{"compound": "sapphire (Al₂O₃)", "system": "Al-site Ca, charge +2, spin 3/2, about C3 symmetry, nucleus: Ca with 6 O at 2.16 to 2.27 Å, part of the defect, 4.12 Å from the atom with the most spin", "method": "DD-PBE0 on HSE06 geometries", "remark": "the ground state is unsure; the isotropic part lacks core polarization", "⁴³Ca Fermi contact coupling [MHz]": -12.3, "anisotropic ⁴³Ca hyperfine constant b (A∥ = a + 2b) [MHz]": 0.88}
{"compound": "m-ZrO₂", "system": "complex of O-site Cl and Zr-site Ca, charge 0, spin 1/2, on the O site with 3 Zr at a mean 2.09 Å, about C1 symmetry, nucleus: Ca with 6 O at 2.17 to 2.44 Å and 1 Cl at 2.59 Å, part of the defect, 2.31 Å from the atom with the most spin", "method": "r2SCAN on HSE06 geometries", "remark": "this charge is never the stable one; the isotropic part lacks core polarization", "⁴³Ca Fermi contact coupling [MHz]": 2.64, "anisotropic ⁴³Ca hyperfine constant b (A∥ = a + 2b) [MHz]": -0.33}
{"compound": "GaN", "system": "complex of Ga-site Ca and Ga-site Be, charge -1, spin 1/2, about C1 symmetry, nucleus: Ca with 4 N at 2.20 to 2.25 Å, part of the defect, 2.25 Å from the atom with the most spin", "method": "r2SCAN on HSE06 geometries", "remark": "the isotropic part lacks core polarization", "⁴³Ca Fermi contact coupling [MHz]": -18.5, "anisotropic ⁴³Ca hyperfine constant b (A∥ = a + 2b) [MHz]": -6.80}
{"compound": "AlN", "system": "complex of N-site S and Al-site Ca, charge +1, spin 1/2, about Cs symmetry, nucleus: Ca with 4 N at 2.16 to 2.47 Å and 1 S at 2.47 Å, part of the defect, 2.18 Å from the atom with the most spin", "method": "DD-PBE0 on HSE06 geometries", "remark": "the isotropic part lacks core polarization", "⁴³Ca Fermi contact coupling [MHz]": -12.2, "anisotropic ⁴³Ca hyperfine constant b (A∥ = a + 2b) [MHz]": -9.58}
{"compound": "m-HfO₂", "system": "complex of Hf-site W and Hf-site Ca, charge -1, spin 1/2, about C1 symmetry, nucleus: Ca with 7 O at 2.20 to 2.41 Å, part of the defect, 3.28 Å from the atom with the most spin", "method": "DD-PBE0 on HSE06 geometries", "remark": "the isotropic part lacks core polarization", "⁴³Ca Fermi contact coupling [MHz]": -2.28, "anisotropic ⁴³Ca hyperfine constant b (A∥ = a + 2b) [MHz]": -0.27}